Simulation summary

Compound; System; Method; Remark; Result
amorphous SiO2 with 4.1 OH per nm²; "reaction O-[C3H9Si]* + Co(iPr-amd)2 → O-Co(iPr-amd)* + [C3H9Si]iPr-amd (Co(iPr-amd)2 = bis(N,N'-diisopropylacetamidinato)cobalt) at a full inhibitor layer of (dimethylamino)trimethylsilane (bound by SiMe3(NMe2) + H* → SiC3H9* + C2H7N; 2.8 per nm²), 1.45 nm² cell"; optB88-vdW//r2SCAN+rVV10; "not checked against measurements; one patch of a glass that a learned potential made; the slab has a lower form"; reaction energy (from the separated reactants to the adsorbed products) 1.30 eV
aminated m-HfO2(001) with 3.8 bridging NH2/nm² and 3.8 bridging OH/nm²; "reaction N-H* + HfCl4 → N-HfCl3* + HCl at a full inhibitor layer of butanethiol (bound by BuSH + NH2* → C4H9S* + NH3; 3.8 per nm²), less one molecule per cell,, supercell area of 1.06 nm²"; ωB97M-V//r2SCAN+rVV10; "not checked against measurements; the slab has a lower form"; reaction energy (from the separated reactants to the separated products) -0.35 eV